First-principles data

* Ta2CrPd9 (space group P4/mmm), neutral Pd vacancy (site 1 of 4), 24-atom cell, from the pure elements: r²SCAN formation energy 2.1 eV